Computed values

[DFT (PBE)] AgTeSe2 (space group I4/mmm) (remark: doubtful): D(E) averaged from about 0.4 eV below to about 0.4 eV above EF = 0.491 states/eV per atom